Task: estimate the DFT-HSE06 result for Al2BGaO6 (Pmn2_1).
Answer: calculated energy gap 6.50 eV

Task: estimate the DFT-r2SCAN result for MnFe2B3 (Pnma).
Answer: magnetic moment 1.07 μB/atom

Q: What does DFT-r2SCAN give for IrLi4O6Zn (C2)?
A: The ΔE_f is -1.66 eV/atom.

Task: estimate the DFT-r2SCAN result for O12Re3Ru (P321).
Answer: calculated density 3.93 g/cm3 and cohesive energy (E_coh) 5.45 eV/atom

Q: What does DFT-r2SCAN give for Mn2NbSn (F-43m)?
A: The ΔE_f is 0.02 eV/atom.

Task: estimate the DFT-PBE result for Gd2Ge3Zn6 (P-62m).
Answer: ΔE_f -0.40 eV/atom

Q: What does DFT-r2SCAN give for MnNi2S3 (P6_3/mcm)?
A: The ΔE_f is -0.67 eV/atom.

Q: What does DFT-PBE give for Ni4Sc3Si4 (Immm)?
A: The volume per atom is 14.3 A^3/atom.

Q: What does DFT-r2SCAN give for Hf3IrOs2 (P-3m1)?
A: The largest atomic magnetic moment is 0.34 μ_B, the magnetisation μ_0M is 0.07 T, the spin polarization ratio at the Fermi energy (absolute value) is 63 % and the energy by which FM order is favored over the best competing order is 6 meV per magnetic atom.

Task: estimate the r2SCAN+U result for Ruddlesden-Popper Fe2O6Sr3.
Answer: magnetic moment 0.00 μB/atom

Task: estimate the PBEsol against the same structure result for CsCuF3 (Pbcn) (compare: structure).
Answer: E − E_ref (PBEsol, ref: lower-energy structure in the trial report) 24 meV atom⁻¹

Task: estimate the DFT-r2SCAN result for GaNiZr (P6_3/mmc).
Answer: shear modulus G 52 GPa and Young's modulus E 140 GPa

Q: What does r2SCAN+rVV10 give for Br2Ca2NiO2 (I4/mmm)?
A: The magnetic moment is 0.00 μB/atom.

Task: estimate the r2SCAN+U result for Cr2O4Sr (Cmcm).
Answer: calculated density 5.51 g/cm3

Task: estimate the r2SCAN+rVV10 result for Ba3Se4Tl2 (P-3m1).
Answer: calculated energy gap 2.02 eV

Task: estimate the DFT-r2SCAN result for BCoNb (P-62m).
Answer: magnetic moment 0.00 μB/atom

Task: estimate the r2SCAN+U result for Mn2Na3O6Sb (C2/m).
Answer: ΔE_f -1.97 eV/atom

Q: What does PBE+U give for As2Co2O7 (P-31m)?
A: The calculated density is 4.08 g/cm3.

Task: estimate the DFT-r2SCAN result for HfScZr (Pmmn).
Answer: calculated density 7.49 g/cm3, energy relative to competing phases 12 meV atom⁻¹, cohesive energy (E_coh) 5.36 eV/atom and electronic DOS g(E_F) 0.86 per eV per atom

Task: estimate the DFT-HSE06 result for Cr2F6Li (Pc).
Answer: bandgap calculated with the HSE06 hybrid functional 2.03 eV

Q: What does DFT-HSE06 give for Li4P2Se6 (P-31m)?
A: The calculated E_g^dir is 2.39 eV.

Q: What does DFT-r2SCAN give for CrO6RaSrTa (F-43m)?
A: The calculated density is 8.22 g/cm3 and the cohesive energy (E_coh) is 6.23 eV/atom.

Task: estimate the r2SCAN+rVV10 result for F2O3SeTh (P-1).
Answer: calculated density 6.56 g/cm3, energy relative to competing phases 15 meV atom⁻¹ and cohesive energy (E_coh) 5.65 eV/atom

Task: estimate the DFT-r2SCAN result for InNaSb4Sn2 (I-42m).
Answer: magnetic moment 0.00 μB/atom

Task: estimate the r2SCAN+D4 result for F3H2P (Cmc2_1).
Answer: magnetic moment 0.00 μB/atom

Q: What does DFT-r2SCAN give for Cs2F6PdZn (Fm-3m)?
A: The largest atomic magnetic moment is 1.42 μ_B, the magnetisation μ_0M is 0.00 T and the energy by which FM order is favored over the best competing order is -20 meV per magnetic atom.

Q: What does DFT-HSE06 give for CaF8Sc2 (C2/m)?
A: The calculated E_g^dir is 8.24 eV.

Q: What does DFT-r2SCAN give for FeNa2NiO4 (P2/c) (remark: the magnetic order is undecided)?
A: The largest atomic magnetic moment is 3.88 μ_B, the magnetisation μ_0M is 0.00 T and the energy by which FM order is favored over the best competing order is -20 meV per magnetic atom.

Q: What does DFT-r2SCAN give for La2Ni2O5 (P4/mmm)?
A: The volume per atom is 12.4 A^3/atom.

Q: What does DFT-r2SCAN give for BiPbRh2Zr2 (P-4m2)?
A: The volume per atom is 22.0 A^3/atom.

Task: estimate the DFT-r2SCAN result for Be17Mn2 (C2/m).
Answer: calculated density 2.70 g/cm3, energy relative to competing phases 29 meV atom⁻¹, cohesive energy (E_coh) 3.80 eV/atom and electronic DOS g(E_F) 0.16 per eV per atom

Task: estimate the DFT-r2SCAN result for Gd2OS2 (P2_1/c).
Answer: calculated density 6.55 g/cm3, energy relative to competing phases 4 meV atom⁻¹ and cohesive energy (E_coh) 6.24 eV/atom